Computed values

- L10 FePd (space group P4/mmm), (110) surface, 7.7 Å film: DFT (PBE) N(E) within ~0.2 eV of EF 0.965 states/eV per atom, spin polarization P close to the Fermi level -71.71 %, highest spin magnetic moment among all atomic sites 3.147 Bohr magnetons
- 2H-molybdenum ditelluride (space group #194), tungsten on the molybdenum site, +2% biaxial strain in the (0001) plane, 1/8 doping: PET-OMat-S (machine-learned potential) (remark: doubtful: it includes the strain energy of another functional's geometry) ΔE_sub 0.58 eV
- tetragonal potassium lanthanum titanium oxide (KLaTi2O6) (space group #123), nitrogen on the oxygen site (site 2 of 3), 16.7% N-doped: TPSS total spin magnetic moment of the cell 1 Bohr magnetons, highest spin magnetic moment among all atomic sites 0.510 Bohr magnetons
- HfZrSn2N4Cl4, sheet: HSE06 hybrid DFT calculated energy gap 2.59 eV
- orthorhombic hafnium titanium oxide (HfTi3O8) (space group #38), fluorine on the oxygen site (site 5 of 6), 6.25% F-doped: DFT (PBEsol) lattice parameter a 3.692 Å, b 6.341 Å, c 11.04 Å, average distance from the dopant site to its 2 nearest neighbors 1.971 Å, ΔV/V (per-atom volumes) -2.821 %
- tetragonal zinc carbide (Zn2C) (space group #136): DFT (PBEsol) mean atomic volume 12.2 A^3/atom
- MnPdGe (space group P-62m), (10-10) surface, 4.0 Å film: DFT (PBE) (remark: doubtful: it includes the strain energy of another functional's geometry) surface formation energy 1.12 J/m²
- strontium lead chloride (SrPbCl4), film with its surfaces parallel to the (11-20) planes, ~8 Å thick ({110} of the parent cubic lattice), outermost Pb replaced by Hg: PBE0@PBE E_vac − E_CBM 3.32 eV
- trigonal tin silicide (SnSi3) (space group #156), (11-20) face, film thickness: 6.1 Å, termination: H: HSE06 hybrid DFT calculated energy gap 2.68 eV
- monoclinic scandium aluminum nitride (ScAlN2) (space group #8), (010) face, film 5.1 angstroms in thickness: r2SCAN meta-GGA calculated smallest direct gap 2.405 eV
- 3R-tungsten disulfide (space group #160), atomically thin sheet, N = 2 layers: revTPSS CBM effective mass 0.30 mₑ
- MnPtSb (space group F-43m), neutral Sb interstitial, 24-atom cell, from the pure elements: DFT (PBE) defect formation energy 2.11 eV